{"compound": "monoclinic MgZnSSe", "space_group": "Pm, No. 6", "system": "(001) plane strained biaxially by +1.6%", "method": "hybrid DFT (HSE06)", "calculated band gap [eV]": 3.11}
{"compound": "trigonal Ge6SiC", "space_group": "P3m1, No. 156", "system": "(0001) plane strained biaxially by -2.4%", "method": "DFT-PBEsol", "calculated band gap [eV]": 0.00}